Simulation summary

HSE06 (CP2K, on relaxed structures, arrangements: 3) gives B hopping along Si⁰-Si²⁺-O at a Si(001)/SiO2 interface, model A (entry 34: Si-Si 2.38 Å, Si-O-Si 142°) an energy change ΔE of the diffusion jump of -0.480 eV.
r2SCAN (VASP, relaxed, arrangements: 2, mesh: 1, repeats: 1x2x1) predicts that the P diffusion step in oxygen-deficient amorphous SiO₂ (one O vacancy, system charge +1, path Si³⁺→O→Si⁴⁺, across #4, Si-O-Si = 119°) has an energy change ΔE of the diffusion jump of 0.580 eV.
HSE06 (VASP, on a learned potential's structure) gives Si hopping along O-Si⁴⁺-O in amorphous SiO2, model A (around 30: Si-O-Si 127° and 132°) an energy change ΔE of the diffusion jump of 1.50 eV.